Calculations on rhombohedral ZnNiPdSr(11-20) surface (R3m) (6.4 Å thin film) with MACE-MPA-0 (machine-learned potential) yield a surface energy of 0.91 J/m2.
With r²SCAN+SOC, we obtain for Hf_La (site 1 of 2) in monoclinic PtLa6Se5 (C2/m) (1 out of 18) (remark: doubtful: it includes the strain energy of another functional's geometry) a substitution energy of 2.65 eV.
With HSE06, we obtain for Ni6ZnGa8 (R-3) (remark: doubtful: it includes the strain energy of another functional's geometry) a formation energy of -0.44 eV/atom.
With PBEsol, we obtain for Hf_W in hexagonal RuWB4 (P-6m2) (1 out of 4) a density of states within about 0.4 eV of the Fermi level of 0.328 states/eV per atom.
With HSE06, we obtain for neutral V_Ta in tetragonal TaRb2FrTe4 (I-42m) (32 atoms/cell) a calculated widest gap near the Fermi level of 0.890 eV, a calculated gap between filled and empty levels of 0.890 eV, a net spin moment of the cell of 3 μB and a largest spin moment on one atom of 0.491 μB.
Calculations on Bi substituting for Ca in CaLa2Se4 (P2/m) (1 in 4) with BLYP (remark: doubtful) yield a net spin moment of the cell of 0.001 μB and a largest spin moment on one atom of 0.000 μB.
With PBEsol, we obtain for a (11-20) film of SrSn2Ge2 (about 10 Å thick (on the ordered crystal's own axes), with Pb for the outermost Sn) a calculated band gap of 0.00 eV.
Calculations on orthorhombic ZnCo2Y6 (Immm) with HSE06 yield a density of states within about 0.4 eV of the Fermi level of 0.754 states/eV per atom.
With WC, we obtain for a neutral Bi vacancy (next to 5 O) in AgBi2O3F (P21/m) (28-atom cell, from the pure elements) (remark: doubtful: it includes the strain energy of another functional's geometry) a formation energy of 6.22 eV.
Calculations on tetragonal CuPt2Y(100) surface (I4/mmm) (4.1 Å thin film) with HSE03 yield a calculated band gap of 0.00 eV.
With MS1, we obtain for a neutral O vacancy (site 3 of 4) in NaNpCO5 (Pmn21) (32-atom cell) a net spin moment of the cell of 10 μB and a largest spin moment on one atom of 3.514 μB.
Calculations on cubic IrK2Br6(111) surface (Fm-3m) (5.9 Å thin film) with BEEF-vdW yield a work function of 6.16 eV.
With rev-vdW-DF2, we obtain for monoclinic RuLa2Ca(100) surface (C2/m) (12.6 Å thin film) a work function of 2.74 eV.
With r2SCAN, we obtain for Co_Fe (next to 4 Al and 10 Fe) in tetragonal AlFe3 (P4/mmm) (1 out of 24) (remark: doubtful) a substitution energy of -0.23 eV.
With r2SCAN, we obtain for neutral V_Hf (site 2 of 2) in monoclinic Nb2Hf4C3N3 (P2/m) (24-atom simulation cell, with respect to the elemental phases) a formation energy of 4.70 eV.
With HSE06, we obtain for neutral Te_Pd (6-fold site) in tetragonal Pd7MgAs2Te2 (I4/mmm) (24 atoms/cell) a density of states within about 0.4 eV of the Fermi level of 0.319 states/eV per atom.
With r2SCAN, we obtain for monoclinic GaIrSr2O6 (C2/m) a density of states within about 0.4 eV of the Fermi level of 0.317 states/eV per atom, a spin polarisation near the Fermi level of -78.92 % and a largest spin moment on one atom of 1.098 μB.
Calculations on the (100) surface of VNi5 (Cmmm) (5.2 Å film) with PBEsol yield a surface energy of 2.87 J/m2.
Calculations on the (100) surface of TlSbF6 (C2/m) (11.4 Å film) with PBEsol yield a surface energy of 0.06 J/m2.
Calculations on a neutral Zr-on-Ti antisite (site 5 of 5) in Zr2Ti6Si7Ge (Cm) (32-atom cell, from the pure elements) with HSE06 (remark: doubtful: it includes the strain energy of another functional's geometry) yield a formation energy of -0.47 eV.
Calculations on tetragonal Sc3BC3(110) surface (P4/mmm) (4.7 Å thin film) with SevenNet-l3i5 (machine-learned potential) yield a surface energy of 1.09 J/m2.
With r2SCAN, we obtain for monoclinic Sc6As5Se(010) surface (C2/m) (5.7 Å thin film) a surface energy of 1.65 J/m2.
With r2SCAN, we obtain for tetragonal AuLa5 (P4/mmm) a lattice constant a of 3.825 Å, a lattice constant c of 13.66 Å, a density of 7.410 g/cm³, a mean distance to the nearest neighbour of 3.469 Å and a shortest distance between two atoms of 3.243 Å.
Calculations on tetragonal HgCs2F4 (I4/mmm) with PBEsol yield a formation energy of -2.21 eV/atom.
Calculations on Cu_Zn in tetragonal ZnMoNb2 (P4/mmm) (with 25% copper) with BEEF-vdW yield a density of states within about 0.4 eV of the Fermi level of 0.619 states/eV per atom.
Calculations on neutral V_Sc in cubic Zn2ZrSc (Fm-3m) (32 atoms/cell) with PBEsol yield a density of states within about 0.4 eV of the Fermi level of 0.849 states/eV per atom.
With mBEEF, we obtain for P_S in orthorhombic Al2BaS2Se2 (Cccm) (1 out of 8) a net spin moment of the cell of 1.001 μB and a largest spin moment on one atom of 0.336 μB.
With HSE06, we obtain for tetragonal PdKCsH4(100) surface (I-4m2) (9.1 Å thin film) a surface energy of 0.15 J/m2.
With HSE06, we obtain for the (11-20) surface of In2Al2AsSb3 (P3m1) (6.6 Å film) an ionization potential of 5.40 eV.
With mBEEF, we obtain for neutral V_Zn in rock-salt ZnO (Fm-3m) (32-atom host supercell, Zn-rich regime) (remark: doubtful: it includes the strain energy of another functional's geometry) a formation energy of 3.91 eV.
With vdW-DF2, we obtain for Pb4GeTe5 (I4) (remark: doubtful) a hole mass (harmonic mean over directions) of 0.168 m_e.
Calculations on Zn_Al in tetragonal Al4CuRu3 (P4/mmm) (with 12.5% zinc) with HSE06 yield a density of states within about 0.4 eV of the Fermi level of 0.316 states/eV per atom.